Calculated properties

According to r²SCAN+U, Sn3MoF9 (space group Cc) has a site-resolved magnetic moment (Mo) of 1.76 Bohr magnetons.
At the r²SCAN level, Fe2RhGa (space group F-43m) shows a site-resolved magnetic moment (Rh) of 0.42 Bohr magnetons and a site-resolved magnetic moment (Ga) of -0.08 Bohr magnetons.
According to r²SCAN+U+rVV10, NaPuVBr6 (space group P-31c) has a site-resolved magnetic moment (Pu) of 4.82 Bohr magnetons and a site-resolved magnetic moment (V) of 2.58 Bohr magnetons.
According to r²SCAN+U, La2CrSbO7 (space group Imma) has a site-resolved magnetic moment (Cr) of 2.53 Bohr magnetons.